Computed values

SnSiGeO6 (space group P1); rigid-ion Morse (force field); modulus of rigidity (Hill average): 13.01 GPa; Young's modulus (Voigt–Reuss–Hill average): 29.34 GPa; highest zone-center phonon frequency of the computed cell: 1004 cm⁻¹; enthalpy of mixing ΔH_mix from the C2 end members SnGe2O6 and SnSi2O6: 4.654 meV atom⁻¹; VRH Poisson's ratio: 0.128; polycrystalline longitudinal sound velocity: 2.914 km/s
NiSi2P3(100) surface (space group Imm2), 10.5 Å slab; r²SCAN; density of states within about 0.2 eV of the Fermi energy: 0.417 states/eV per atom
Ca2ZnN2 (space group I4/mmm), neutral N vacancy, 25-atom cell, from the pure elements; SCAN (remark: doubtful: it includes the strain energy of another functional's geometry); defect formation energy: 2.01 eV
SOD-magnesium oxide, neutral O vacancy, 24-atom host supercell; GGA-PBE; theoretical largest eigenvalue gap in the neighborhood of the Fermi level: 1.936 eV; theoretical energy gap between occupied and unoccupied states: 1.936 eV; vs experimental value: undoped MgO (phase not stated): band gap = 7.8 eV (bulk value, approximate)
ruthenium nickel germanide (RuNiGe2) (space group P21); SevenNet-l3i5 (machine-learned potential); volume per atom: 14.0 Å³ per atom
Au-Cu compound AuCu (space group Pmmn), (100) face, 4.2 Å slab; GGA-PBE (remark: doubtful: it includes the strain energy of another functional's geometry); surface formation energy: 1.14 J m⁻²
CaB2H8 (space group P42/m), Zn substituting for B, 25% Zn; BLYP (remark: doubtful); total magnetization of the cell: 0.200 μ_B; largest on-site spin moment: 0.044 μ_B
CrNb2CN2 (space group Immm), (001) surface, 9.2 Å film; GGA-PBEsol; average nearest-neighbor distance ⟨d_NN⟩: 2.067 Å; extent of the slab's atomic coordinates along the surface normal: 7.580 Å; shortest nearest-neighbor distance: 2.015 Å